Calculated properties

Within r2SCAN+SOC, a (11-20)-oriented surface of BaRh2In (R-3m) (4.6 Å slab) is found to have a density of electronic states g(E) within roughly 0.2 eV on either side of the Fermi level of 0.973 states/eV per atom.

A (11-20)-oriented surface of Ti2PdN (P6_3/mmc) (7.4 Å slab) was studied in SG4, where its density of electronic states g(E) within roughly 0.2 eV on either side of the Fermi level equals 0.771 states/eV per atom.

CaPdAs2 (Cmcm) was studied in r2SCAN, where its density of electronic states g(E) within roughly 0.2 eV on either side of the Fermi level equals 0.332 states/eV per atom.

Within PBEsol, a film with its surfaces parallel to the (100) planes of ScPd5Ag2 (~8 Å thick ({110} of the parent tetragonal lattice)) is found to have a density of electronic states g(E) within roughly 0.2 eV on either side of the Fermi level of 0.568 states/eV per atom.

YCoSi (P4/nmm) was studied in r2SCAN, where its density of electronic states g(E) within roughly 0.2 eV on either side of the Fermi level equals 0.544 states/eV per atom.

Co2Cu5 (I4/mmm) was studied in r2SCAN+rVV10, where its density of electronic states g(E) within roughly 0.2 eV on either side of the Fermi level equals 0.434 states/eV per atom, its spin polarization near the Fermi level equals -38.56 % and its largest local spin magnetic moment μ_spin equals 1.899 μB.

Within N12, RbMnSe2 (I-4m2) is found to have a density of electronic states g(E) within roughly 0.2 eV on either side of the Fermi level of 0.505 states/eV per atom, an average v_F of 2.935 10⁵ m/s, a spin polarization near the Fermi level of 93.43 % and a largest local spin magnetic moment μ_spin of 3.556 μB.

Pd2Al (I4/mmm) was studied in r2SCAN, where its density of electronic states g(E) within roughly 0.2 eV on either side of the Fermi level equals 0.348 states/eV per atom and its average v_F equals 7.478 10⁵ m/s.

Within r2SCAN, a film with its surfaces parallel to the (101) planes of Ta3WRu2 (roughly 9 Å in thickness, a {310} face of the cubic parent, outermost ruthenium substituted with platinum) is found to have a density of electronic states g(E) within roughly 0.2 eV on either side of the Fermi level of 0.751 states/eV per atom.

Within r2SCAN+D3(BJ)-ATM, Ag2CuInS4 (I-4) is found to have a density of electronic states g(E) within roughly 0.2 eV on either side of the Fermi level of 0.736 states/eV per atom.

A (10-10)-oriented surface of Ca3CuIn3Si2 (P-62m) (18.7 Å slab) was studied in r2SCAN, where its density of electronic states g(E) within roughly 0.2 eV on either side of the Fermi level equals 0.293 states/eV per atom.

Within vdW-DF2, a (001)-oriented surface of BaIrGe (P2_13) (10.1 Å slab) is found to have a density of electronic states g(E) within roughly 0.2 eV on either side of the Fermi level of 0.469 states/eV per atom.